DFT results

C2H5CdN3O5S in P-1, (110) face, outermost layer H, subsurface H, H, H, O, O, CN and H by r2SCAN+rVV10 -> surface energy 0.36 J m⁻²
Cs2TaCl6 in Fm-3m, (331) face, outermost layer 2 Cl, subsurface CsCl by r2SCAN+rVV10 -> surface energy 0.20 J m⁻²
stannite Cu2HgSiTe4 in I-42m, (101) face, outermost layer a half layer of Hg, subsurface Te by r2SCAN+rVV10 -> surface energy 0.51 J m⁻²
calcium ruthenium trioxide in Pnma, (001) face, outermost layer 2 O, subsurface O by r²SCAN -> surface energy 1.43 J m⁻²
NiRhF6 in R-3, (0001) face, outermost layer a half layer of Ni, subsurface 3 F by r²SCAN -> surface energy 0.61 J m⁻²
Ti3Pt5 in Ibam, (011) surface, ending in half a plane of Pt over half a plane of Pt and Pt by r²SCAN -> surface energy 2.17 J m⁻²
ZnH2Se2O8 in P21/c, (011) face, outermost layer O (out of H2O), subsurface O, Se, 2 H (out of H2O) and 2 O by r²SCAN -> surface energy 0.21 J m⁻²
ZnPdF6 in R-3, (0001) face, outermost layer a half layer of Zn, subsurface 3 F by r²SCAN -> surface energy 0.67 J m⁻²
Mg3Ag4 in I4/mmm, (101) face, outermost layer Ag, subsurface Ag and Mg by r²SCAN -> surface energy 1.09 J m⁻²
Zr3InC in Cmcm, (011) face, outermost layer Zr, subsurface Zr and Zr by r²SCAN -> surface energy 1.70 J m⁻²
Nb4MoSb4 in I4/m, (310) face, outermost layer Sb (out of NbSb), subsurface Nb, Sb, Nb (out of NbSb) and Mo by r²SCAN -> surface energy 0.91 J m⁻²
Ca5Zn2In in I4/mcm, (101) surface, ending in half a plane of Ca over Ca and Zn by r²SCAN -> surface energy 0.73 J m⁻²
CuBSeS in Cc, (010) face, outermost layer Se, subsurface Cu by r²SCAN -> surface energy 0.35 J m⁻²
PbTeO3 in P41, (100) surface, ending in O over O and Pb2Te2 by r²SCAN -> surface energy 0.23 J m⁻²
YTe2 in P4/nmm, (100) face, outermost layer a half layer of YTe2, subsurface YTe2 by r2SCAN+rVV10 -> surface energy 0.65 J m⁻²
CaNb(PO4)2 in C2/m, (001) surface, ending in half a plane of Ca over O by r²SCAN -> surface energy 0.78 J m⁻²
EuPdCd in Pnma, (001) face, outermost layer Cd, subsurface Pd by r²SCAN -> surface energy 0.93 J m⁻²
Ti5VC3 in C2/m, (001) surface, ending in half a plane of C over Ti, Ti2C and V by r²SCAN -> surface energy 2.73 J m⁻²
CaGa2As2 in P63/mmc, (0001) face, outermost layer Ga, subsurface As by r²SCAN -> surface energy 1.03 J m⁻²
hafnium triselenide in Cmcm, (110) face, outermost layer Se, subsurface Se and Hf by r2SCAN+rVV10 -> surface energy 0.35 J m⁻²
ScMgAu2Zn2 in P-3m1, (10-10) face, outermost layer AuZn, subsurface ScMg by r²SCAN -> surface energy 1.50 J m⁻²
HoFeO3 in Pnma, (001) surface, ending in 2 O over O by r2SCAN+U -> surface energy 1.56 J m⁻²
Ba2InO3F in P4/nmm, (100) face, outermost layer Ba2InO3F, subsurface Ba2InO3F by r²SCAN -> surface energy 0.79 J m⁻²